Calculations on ScBeSi (P-62m) with r2SCAN yield a formation energy per atom of -0.44 eV per atom.

With DD-RSH-CAM with spin-orbit coupling, we obtain for K2AgAs (Cmcm) a calculated band gap of 2.25 eV.

Calculations on ScFeMnTe3 (P-6c2, No. 188) with r2SCAN yield a formation energy per atom of -0.62 eV per atom.

With GW (G0W0@r2SCAN), we obtain for ZrMo2O8 (C2/m) a calculated band gap of 4.79 eV.

Calculations on Mg2Li2GeO5 (Cmc2_1, No. 36) with r2SCAN yield a magnetic moment of 0.00 Bohr magnetons per atom.

Calculations on Al4Os3Ru2Ti (R-3m, No. 166) with r2SCAN yield a formation energy per atom of -0.63 eV per atom.

Calculations on Cu3TaBa2P4 (P4_2/nnm, No. 134) with HSE06 yield a calculated band gap of 0.10 eV.

Calculations on K2BaSiO4 (I4/mcm) (element: Si) with PBEsol, harmonic yield a lowest Γ-point optical phonon frequency (PBEsol, negative if imaginary) of 75 cm-1, a PBEsol maximum zone-center phonon frequency without the nonanalytic term of 844 cm-1, a PBEsol frequency of the softest cell-doubling mode (negative values denote imaginary modes) of 56 cm-1, a largest imaginary phonon frequency from PBEsol (shown as negative, 0 if none) of 0 cm-1, a maximum lattice vibrational frequency at the PBEsol level of 900 cm-1 and an average phonon frequency (PBEsol) of 319 cm-1.

With r2SCAN, we obtain for MnLa2P2F2 (P-4m2, No. 115) a density of 5.29 g/cm³, an E_compound − E_competing phases of 73 meV per atom and an energy of cohesion of 5.27 eV per atom.

Calculations on NiCo3Y2 (R-3m, No. 166) with r2SCAN yield a largest local moment of 1.57 μB, a saturation magnetic polarisation J_s of 0.39 T, a magnitude of the spin polarization at the Fermi level of 26 % and a magnetic energy difference ΔE = E_other − E_FM (lowest-energy other order) of 5 meV per magnetic atom.

Calculations on Co4MnPr (Cmmm, No. 65) with r2SCAN yield a formation energy per atom of -0.03 eV per atom.

Calculations on VReRuP (I-4) with r2SCAN yield a formation energy per atom of -0.50 eV per atom.

Calculations on ZnTi3C (Pm-3m, No. 221) with r2SCAN yield a calculated band gap of 0.00 eV.

With r2SCAN+rVV10, we obtain for MnBeCl4 (Cmcm, No. 63) a formation energy per atom of -1.64 eV per atom.

With rev-vdW-DF2, we obtain for SbS2ClF6 (P1, No. 1) a magnetic moment of 0.00 Bohr magnetons per atom.

With r2SCAN+U+rVV10, we obtain for VTlCl3 (P6_3/mmc, No. 194) a calculated band gap of 2.79 eV.

Calculations on AlPd3 (Pm-3m, No. 221) with r2SCAN yield a calculated band gap of 0.00 eV.

Calculations on Th2NbVS6 (P21/c) with r2SCAN yield a cell volume per atom of 20.9 A^3/atom.

Calculations on CoCaF5 (C2/c, No. 15) with r2SCAN+U yield a calculated smallest direct gap of 2.62 eV.

With r2SCAN, we obtain for CrGe (C2/m, No. 12) a formation energy per atom of 0.01 eV per atom.

With r2SCAN, we obtain for MoTaC (P31m, No. 157) a density of 12.24 g/cm³, an energy of cohesion of 7.49 eV per atom and a DOS at the Fermi level of 0.40 per eV per atom.

With PBE, we obtain for Ir2ZrAl (P63/mmc) a magnetic moment of 0.00 Bohr magnetons per atom.

Calculations on MnGe2F6 (Ibam, No. 72) with r2SCAN+U yield a density of 3.67 g/cm³.

Calculations on VCdTlO4 (R3, No. 146) with r2SCAN yield a density of 5.35 g/cm³ and an energy of cohesion of 4.59 eV per atom.

With r2SCAN, we obtain for HfTmS (Pnma, No. 62) (remark: 4f moments left out; the magnetic order is undecided) a magnetic moment of 0.09 Bohr magnetons per atom.

With r2SCAN, we obtain for Hg3SnF6 (C2/m) a calculated band gap of 2.37 eV.

Calculations on Tl4CdTe3 (I4/mcm) with r2SCAN yield a formation energy per atom of -0.35 eV per atom.

Calculations on LiLa(CN2)2 (P21/m) with r2SCAN yield a density of 3.75 g/cm³, an E_compound − E_competing phases of 19 meV per atom and an energy of cohesion of 5.84 eV per atom.

With r2SCAN, we obtain for Al8MgSc4 (I4/m, No. 87) a cell volume per atom of 18.5 A^3/atom.

With GW (G0W0@r2SCAN), we obtain for LaKO2 (R-3m, No. 166) (start: r²SCAN) a calculated band gap of 5.85 eV.

With r2SCAN, we obtain for VHfLi2O4 (P-1, No. 2) a magnetic moment of 0.00 Bohr magnetons per atom.

In the lab, CrN (rock salt (B1), Fm-3m) shows a formation enthalpy of -28.2 kcal/mol (298 K). With r2SCAN, we obtain for CrN (R-3m, No. 166) a formation energy per atom of -0.84 eV per atom.